DFT results

Within r²SCAN, Ti3V2N5 (titanium vanadium nitride) [Immm] (-1.5% uniaxial strain along [100]) is found to have a lattice constant a of 2.913 Å, a lattice constant b of 4.198 Å, a lattice constant c of 14.90 Å, a density of 5.748 g/cm³, a mean distance to the nearest neighbour of 2.074 Å and a shortest distance from V to its first shell of neighbours of 2.072 Å.

Within r²SCAN, Cd3ZnS4 (cadmium zinc sulfide) [Cm] is found to have a theoretical band gap of 1.73 eV.

CdSn5O6 (cadmium tin oxide) [P4mm] was studied in r2SCAN+D3(BJ) (remark: doubtful: it includes the strain energy of another functional's geometry), where its formation energy equals -1.33 eV/atom.

Within PBEsol, PbSiGe2 [P3m1] (+2% biaxial strain in the (0001) plane) is found to have a volume of 26.7 Å³/atom.

BaCaHf2O6 [P4/mmm] was studied in mBJ, where its theoretical smallest direct gap equals 5.434 eV.

SnGe9 (tin germanide) [Imm2] was studied in PBEsol, where its lattice constant a equals 4.081 Å, its lattice constant b equals 20.41 Å, its lattice constant c equals 5.770 Å, its density equals 5.338 g/cm³, its mean distance to the nearest neighbour equals 2.477 Å and its shortest distance from Sn to its first shell of neighbours equals 2.595 Å.

Within PBEsol+U, Na2CoSnO4 (sodium cobalt tin oxide) [C2/m] (+2% biaxial strain in the (001) plane) is found to have a magnetic moment of 0.38 μB/atom.

La2ScInO6 (lanthanum scandium indium oxide) [P2_1/c] (+2.4% biaxial strain in the (001) plane) was studied in r2SCAN+SOC, where its hole mass (harmonic mean over directions) equals 1.302 m_e.

A 2D sheet of GeSb2Se4 was studied in rev-vdW-DF2 (remark: doubtful), where its ionization potential equals 5.05 eV.

Within SevenNet-l3i5 (machine-learned potential), a sheet of MoS2 (+1.5% uniaxial strain in its plane, at right angles to a shortest lattice vector, other dimensions held) is found to have a lowest optical phonon at the zone centre (negative if imaginary) of 243.9 cm⁻¹.

Within SevenNet-0 (machine-learned potential), CaCdSbI [Pmm2] (at 1 GPa) is found to have a volume of 40.2 Å³/atom.

Within PET-MAD-S 1.6 (machine-learned potential), BaCdBiF (barium cadmium bismuth fluoride) [P4/nmm] is found to have a formation energy of -1.96 eV/atom.